Computed values

crystal; symmetry; method; remark; top zone-centre optical mode [cm^-1]
Ca2SbH; P4/nmm; PET-MAD-S 1.6 (machine-learned potential); without LO-TO splitting; 1020
ordered Mg0.2Zn0.8S; R3m; PBEsol; without LO-TO splitting; 396